DFT results

Q: What does DFT-r2SCAN give for Sr,Ta-codoped polar orthorhombic Hf0.5Zr0.5O2 (Pca2₁) with 3.12% Sr and 6.25% Ta on the cation sites (unstressed, one Zr15Hf14Ta2SrO64 special quasi-random structure, single-domain, long axis labelled 1, positive 3 along the polarization relative to the fluorite parent phase) (remark: not checked against measurements)?
A: The elastic constant C11 is 349 GPa, the elastic constant C22 is 387 GPa, the elastic constant C33 is 377 GPa, the elastic constant C23 is 127 GPa, the elastic constant C13 is 102 GPa and the elastic constant C12 is 135 GPa.

Q: What does DFT (LDA) give for polar orthorhombic (Pca21) Hf0.75Zr0.25O2 with Gd on 6.25% of the cation sites and compensating vacancies on 1.56% of the O sites (stress-free, one quasi-random Hf23Zr7Gd2O63 cell, single domain, axis 1 the long one and 3 along the polarization as counted from fluorite) (remark: not checked against measurements)?
A: The elastic constant C11 is 399 GPa, the elastic constant C22 is 390 GPa, the elastic constant C33 is 379 GPa, the elastic constant C23 is 133 GPa, the elastic constant C13 is 132 GPa and the elastic constant C12 is 165 GPa.